Formula  System  Theory  Remark  Result
Se vacancy near the interface of amorphous HfO2 on monolayer WSe2  z = 1.6 Å into the WSe<sub>2</sub> monolayer, with z = 0 at interface 1  r2SCAN+rVV10  one site in one model; the same calculation in HSE06 missed its lab check  0/-1 transition energy above the valence-band top of single-layer WSe<sub>2</sub> 0.98 eV
amorphous InGaZnO4 (cooled at 270 K/ps)  Zn atom (bonded to 4 O; 2.72 Å from the defect) at interstitial H (charge -1; as a hydroxyl; nearest metals Zn at 2.6 Å, Zn at 2.7 Å, Zn at 2.8 Å, In at 2.9 Å and In at 3.3 Å)  r2SCAN  such values missed their lab check; a learned potential made the glass; metals trap two of the electrons, and in HSE06 such forms are almost never as stable as charge +1; includes a lasting rearrangement of the glass  electric quadrupole interaction constant C_Q(⁶⁷Zn) -19.9 MHz; quadrupolar asymmetry parameter η<sub>Q</sub> 0.77
Hf<sub>0.5</sub>Zr<sub>0.5</sub>O<sub>2</sub> with the monoclinic P21/c structure, Sc acceptors on 6.25% of the cation sublattice, O-site vacancies (1.56%) providing charge compensation  polar-phase (111) in-plane lattice, ε<sub>∥</sub> = +1%, this phase in its lowest-energy epitaxial orientation, single quasirandom Hf<sub>15</sub>Zr<sub>15</sub>Sc<sub>2</sub>O<sub>63</sub> supercell  r2SCAN+rVV10  -  ECN(Sc) 6.1; average first-shell bond length of Sc 2.121 Å; ECN(Hf) 6.7; average first-shell bond length of Hf 2.118 Å; ECN(Zr) 6.6; average first-shell bond length of Zr 2.130 Å
H<sub>3</sub>O⁺-mediated In–Sb bond hydrolysis in InCl<sub>2</sub>(H<sub>2</sub>O)–SbH<sub>2</sub> (InSb cluster model) in aqueous solution  3 more waters included explicitly, 1 mol dm⁻³ etchant, proceeds by hydrolysis  LC-ωPBE-D3(BJ)/SMD//B3LYP-D4  this method missed its lab check; no saddle was found, so a constrained structure stands in for it; includes the metal's uptake of water; the metal may hold too few waters  G<sub>rel</sub>(TS2) at 25 °C (In–Sb bond rupture, isolated reactants = 0) 49.8 kJ/mol
isolated neutral Ne–S atom pair  zero of energy at infinitely separated atoms, lowest electronic state obtained  scalar-relativistic PBE0  not checked against measurements  interatomic potential at 1.4 Å 6.225 eV; interatomic potential at 1.5 Å 4.512 eV; interatomic potential at 1.6 Å 3.430 eV; interatomic potential at 1.8 Å 2.333 eV; interatomic potential at 2 Å 1.209 eV; interatomic potential at 2.2 Å 0.586 eV
GaN(10-10) surface passivated with one fluorine atom on every top-layer gallium and one hydrogen atom on every top-layer nitrogen  etch step *NH + HBr(g) → Br (on 1 Ga) + *NH-H (HBr splitting its H-Br bond), 0.99 nm² surface cell  r2SCAN+rVV10  -  vacuum-aligned HOMO level of the starting slab -8.09 eV; energy of the lowest unoccupied state of the initial slab, referenced to vacuum -5.20 eV; change in outward dipole moment per cell from the initial surface to the transition state -0.08 e Å
Si<sub>0.5</sub>Ge<sub>0.5</sub>(100)-(2×1), with one H on each dimer atom  etch step (*Ge)2(*GeH)SiH + HF(g) → (*Ge)2SiHF + *GeH2 (HF breaking the Si-Ge dimer bond), reactant-state bonds at one Si centre: r(Si–H) = 1.49 Å, r(Si–Ge) = 2.38/2.39/2.44 Å, cell area = 1.22 nm²  rev-vdW-DF2//r2SCAN+rVV10  r2SCAN+rVV10 missed its lab check on barriers; one random arrangement of the alloy  forward activation barrier starting from the adsorbed reactant 1.32 eV; energy of the TS referenced to the separated reactants 1.14 eV; reverse barrier 2.17 eV; E<sub>a</sub>,overall (largest rise from any state to a later one) 1.32 eV
non-crystalline Ga-Zn oxide of metal composition Ga:Zn = 2:1  O atom (bonded to 2 Ga and 1 Zn at 1.82 to 2.00 Å), no defects, quench #2  r2SCAN  such values missed their lab check; a learned potential made the glass  ¹⁷O quadrupole coupling C_Q (eQV_zz/h) 5.36 MHz; quadrupolar asymmetry parameter η<sub>Q</sub> 0.39
dissociative (e,2e) reaction of gas-phase SiH<sub>2</sub>Br leading to neutral SiH<sub>2</sub> and the Br⁺ ion  -  r2SCAN-D4//ωB97X-D3(BJ)  not checked against measurements  reaction threshold energy from thermochemistry at 0 K 15.21 eV
sinoite (Si<sub>2</sub>N<sub>2</sub>O)  Vac<sub>Si</sub> center, total magnetic moment 0 μB for q = -2 and 1 μB for q = -3, metastable configuration at q = -3  HISS  a lower electronic state was found; the carrier changes its orbital on the way; one vibration describes it poorly; such barriers missed their lab check, and real ones can be far lower  Marcus barrier for electron capture in charge state -2 0.02 eV
HCO* dissociation to CO* + H* at the (111) surface of iridium  -  RPBE//rev-vdW-DF2  not checked against measurements  ΔE<sub>r</sub> (each adsorbed species calculated separately) -1.24 eV
adsorbed Si<sub>3</sub>H<sub>8</sub> on Si-terminated NiSi<sub>2</sub>(111)  -  optB88-vdW//rev-vdW-DF2  the same calculation in rev-vdW-DF2 missed its lab check  adsorption energy, with more negative values meaning stronger binding -0.64 eV; formation energy with SiH<sub>4</sub>(g) and H<sub>2</sub>(g) as reference states -0.44 eV